Calculated properties

When a Sc2O3 (100)/Ca2V2O7 (100) junction is calculated with r2SCAN+rVV10 with HSE06 band edges, the valence offset (film less substrate) is 1.22 eV and the conduction offset (film less substrate) is 2.40 eV. We ran r2SCAN+rVV10 with HSE06 band edges on Pm-3m LaZn(100) on R-3m BaTiF6(10-10) (remark: this method failed a lab check: a barrier's change between two metals on one substrate) and found that its electron barrier is 0.475 eV and its hole barrier is 6.16 eV. When a film of Pd (111) on ScNbO4 (110) is calculated with r2SCAN+rVV10, the shortest distance across is 2.05 Å and the interface dipole is 0.548 eV. When C2/m MgV2O6(10-1) on R-3c FeBO3(10-14), fit 2 is calculated with r2SCAN+rVV10 with HSE06 band edges, the valence offset (film less substrate) is -0.214 eV and the conduction offset (film less substrate) is 0.0344 eV.